Crystal, Functional, Remark, Adatom–Co bond length (shortest) at the lowest-barrier diffusion transition state [Å], "Height h at the TS of the most favorable hop, above the top atom of the clean surface [Å]", q_Bader at the saddle point of the easiest hop [e], Unsigned Hirshfeld spin moment of the adatom in the transition state for the easiest hop [μB]
molybdenum adatom on cobalt (0001), RPBE, functionals disagree on its spin, 2.19, 1.68, 0.35, 1.11
"Co/Co(1 ML)/Cu(100) with the overlayer pseudomorphic, single adatom", GGA-PBEsol, the added element's arrangement is assumed, 2.12, 1.45, 0.08, 2.10